Computed values

tritin tetranitride (Sn3N4) (I-43d) was studied in r2SCAN meta-GGA (remark: doubtful), where its hole mass (harmonic mean over directions) equals 1.327 m_e.